DFT results

We ran DFT-r2SCAN on Tl₄Mg₃SnF₁₂ [Im3̄m] and found that its electron effective mass for density of states calculations is 0.79 m_0, its N_C (300 K) is 1.8e+19 cm⁻³, its spacing of the two lowest CBs is 0.00 eV, its m_h* is 19 m_0, its density of states effective mass of holes is 26 m_0 and its VB effective density of states at room temperature is 3.3e+21 cm⁻³.
We ran r2SCAN+U on GeWO₄ [C2/c] and found that its formation energy is -1.72 eV/atom.
We ran r2SCAN+rVV10 on Ba₄AgGaS₆ [P2₁/c] and found that its formation energy is -1.90 eV/atom.
We ran DFT-r2SCAN on Ca₃PtAl₃Ge₂ [P6̄2m] and found that its computed band gap with SOC is 0.00 eV.